According to r2SCAN meta-GGA, TlPaF6 (space group R-3m) has an energy separation ΔE to the next valence band of 1.56 eV.

According to r2SCAN+rVV10, Sr4SbAsI2 (space group No. 10) has an energy separation ΔE to the next valence band of 0.09 eV.

At the r2SCAN+rVV10 level, Ba3P2 (space group No. 164) shows an energy separation ΔE to the next valence band of 0.79 eV.

According to r2SCAN+rVV10, K3HoAc2Se6 (space group No. 12) has an energy separation ΔE to the next valence band of 0.00 eV.

According to r2SCAN+rVV10, BaSrGeSe4 (space group No. 11) has an energy separation ΔE to the next valence band of 0.14 eV.

According to r2SCAN meta-GGA, K4Mg2SnGe (space group Amm2) has an energy separation ΔE to the next valence band of 0.25 eV.

According to r2SCAN meta-GGA, TlMoO2(PO4) (space group Fddd) has an energy separation ΔE to the next valence band of 0.00 eV.

According to r2SCAN+rVV10, BaIn2P2 (space group No. 10) has an energy separation ΔE to the next valence band of 0.16 eV.

At the r2SCAN+rVV10 level, Tl2PbI4 (space group No. 12) shows an energy separation ΔE to the next valence band of 0.50 eV.

According to r2SCAN+rVV10, (NH4)2C4O4 (space group C2/m) has an energy separation ΔE to the next valence band of 0.49 eV.

At the r2SCAN meta-GGA level, BaCdB2O5 (space group C2) shows an energy separation ΔE to the next valence band of 0.20 eV.

At the r2SCAN+rVV10 level, C18H22Cl4N6O4Pt (space group P-1) shows an energy separation ΔE to the next valence band of 0.31 eV.

According to r2SCAN+rVV10, C17H8F3N5 (space group P-1) has an energy separation ΔE to the next valence band of 0.01 eV.

At the r2SCAN meta-GGA level, RbScCr2O8 (space group No. 12) shows an energy separation ΔE to the next valence band of 0.10 eV.

At the r2SCAN meta-GGA level, AcSnSbO6 (space group No. 163) shows an energy separation ΔE to the next valence band of 0.00 eV.

At the r2SCAN+rVV10 level, K2Cu2PdBr6 (space group C2/m) shows an energy separation ΔE to the next valence band of 0.02 eV.